DFT results

RPBE predicts that W diffusing along the Σ11 (113)[1-10] STGB of fcc Ir (remark: the same calculation in r2SCAN missed its lab check) has a migration barrier of the pair of substitutional W and a vacancy on Ir sites (along [1-10]) of 1.38 eV and a migration barrier of the pair of substitutional W and a vacancy on Ir sites (along [33-2]) of 2.67 eV.